{"formula": "cubic ordered InAs0.75P0.25", "sg": "P-43m", "xc": "GFN1-xTB (tight binding)", "lowest zone-center optical phonon frequency (negative if imaginary) [1/cm]": 17.87}
{"formula": "trigonal ordered Mg0.5Zn0.5Se", "sg": "P3m1", "xc": "PET-OMat-S+D3(BJ) (machine-learned potential)", "lowest zone-center optical phonon frequency (negative if imaginary) [1/cm]": 49.74}
{"formula": "tetragonal NiIr2Fe", "sg": "P4/mmm", "xc": "PET-OMat-S (machine-learned potential)", "remark": "not the ground state", "lowest zone-center optical phonon frequency (negative if imaginary) [1/cm]": 116.7}
{"formula": "α-quartz SiO2", "sg": "P3221", "case": "-3% biaxial strain in the (0001) plane", "xc": "BKS (force field)", "lowest zone-center optical phonon frequency (negative if imaginary) [1/cm]": 184.8}
{"formula": "tetragonal CuNaCl2", "sg": "P4/mmm", "xc": "PBE", "lowest zone-center optical phonon frequency (negative if imaginary) [1/cm]": -94.61}
{"formula": "Cd2SSe", "sg": "P3m1", "case": "+1.5% uniaxial strain along [0001]", "xc": "MACE-MPA-0+D3(BJ) (machine-learned potential)", "lowest zone-center optical phonon frequency (negative if imaginary) [1/cm]": 33.85}
{"formula": "trigonal ordered ZnS0.5Se0.5", "sg": "P3m1", "case": "under uniaxial strain of +2% in the [11-20] direction, other dimensions fixed", "xc": "PBE", "lowest zone-center optical phonon frequency (negative if imaginary) [1/cm]": 63.69}
{"formula": "CdI2-type HfSe2", "xc": "optB88-vdW", "lowest zone-center optical phonon frequency (negative if imaginary) [1/cm]": 95.36}
{"formula": "wurtzite GaSb", "sg": "P63mc", "xc": "BLYP", "lowest zone-center optical phonon frequency (negative if imaginary) [1/cm]": 42.94}
{"formula": "trigonal Ga2ScN3", "sg": "P3m1", "xc": "PET-OMAD-S (machine-learned potential)", "lowest zone-center optical phonon frequency (negative if imaginary) [1/cm]": 101.4}
{"formula": "plattnerite (PbO2)", "xc": "PBE", "lowest zone-center optical phonon frequency (negative if imaginary) [1/cm]": 43.88}
{"formula": "marcasite-type RuSb2", "case": "-2% equibiaxial strain in (001)", "xc": "PBEsol", "lowest zone-center optical phonon frequency (negative if imaginary) [1/cm]": 88.98}